compound  space group  case  theory  remark  near-Fermi-level density of states (DOS, window half-width ≈ 0.4 eV) [states/eV per atom]
Hf2CO  R-3m  Vac_C⁰ center, simulation box of 28 atoms  PBEsol  -  0.355
TiSnTe4  P3m1  Sb_Ti center, substituted fraction x = 1/4  LDA  -  0.551
Li2AgIn  F-43m  Vac_Li⁰ center (next to 4 In and 4 Li), simulation box of 32 atoms  PBEsol  -  0.336
NbMoSe4  P-6m2  Sb_Nb center, substituted fraction x = 1/4  GFN1-xTB (tight binding)  doubtful: it relaxed to a cell whose proportions differ from the given one's by over 8%  0.469
TaMo3N4  C2/m  -  PBEsol  -  0.437
ZrTiSi4  C2/m  -  PBE  -  0.271
WMoAl10  P312  Zn_Al center (site 3 of 5), substituted fraction x = 1/30  PBEsol  -  0.204
C14 YOs2  P6_3/mmc  Sc_Y center, with 25% scandium  r²SCAN  -  0.864
Cs4Bi3Cl3  Cm  -  PBEsol  doubtful  0.552
LuNi2 Laves phase  Fd-3m  -  r²SCAN  -  0.685
ZnSiBi2  I-42d  -  PBEsol  -  0.096
Hf8C5  R-3m  W_Hf center (3-fold site), substituted fraction x = 1/16  PBEsol  -  0.362
Hf2ZrTi2N5  C2/m  Sn_Ti center, substituted fraction x = 1/6  PBEsol  -  0.339
Mo3CrN4  P-6m2  -  r²SCAN  doubtful  0.517
WMo2ReSe8  Pmm2  -  rev-vdW-DF2  -  0.226
Lu2IrAgBi2  R3m  -  PBE  -  0.132